Computed values

1. monoclinic In₄AlSb₅ (Cm): PET-OMat-S (machine-learned potential) (remark: without LO-TO splitting) top zone-centre optical mode 281 cm⁻¹